Calculated properties

* monoclinic Ga2 P1 Sb1 (C2/m): PET-OMAD-S (machine-learned potential) (remark: doubtful) bulk modulus 70 GPa
* cubic Ag1 Mg2 Y1 (F-43m): SevenNet-l3i5 (machine-learned potential) bulk modulus 45 GPa
* tetragonal C1 Si2 Ta2 Y1 (P4/mmm): PBEsol bulk modulus 171 GPa
* Na2InYI6 (R3): PET-OMAD-S (machine-learned potential) bulk modulus 13 GPa
* rhombohedral Cd1 Te5 Zn4 (R3m): PET-OMAD-S (machine-learned potential) bulk modulus 46 GPa
* orthorhombic Al1 Sc1 Zr2 (Pmm2): SevenNet-l3i5 (machine-learned potential) (remark: doubtful: it relaxed to a cell whose proportions differ from the given one's by over 8%) bulk modulus 70 GPa
* rhombohedral Pb6 S7 Sn1 (R-3m): PET-MAD-S 1.6 (machine-learned potential) bulk modulus 56 GPa
* trigonal Ga2 Lu1 Sr1 Zn2 (P-3m1): PBEsol bulk modulus 60 GPa